First-principles data

DFT (r2SCAN) gives Sr4BiO6 in R-3c a B0 of 82 GPa.
r²SCAN+U predicts that Co3CrO8 in Cc, no. 9 has a B0 of 161 GPa.
DFT (r2SCAN) gives Ca2ZrSnO6 in R3, no. 146 a B0 of 160 GPa.
r²SCAN+rVV10 gives La3SnO in C2/m, no. 12 a B0 of 57 GPa.
DFT (r2SCAN) gives Zr2Pd2GaSb in I-42d, no. 122 a B0 of 130 GPa.
r²SCAN+rVV10 predicts that V2SeS3 in C2/m, no. 12 has a B0 of 38 GPa.
DFT (r2SCAN) predicts that SrNiCu2 in R3m, no. 160 has a B0 of 68 GPa.
DFT (r2SCAN) predicts that Ca3Mg2Au2P4 in P-3m1, no. 164 has a B0 of 71 GPa.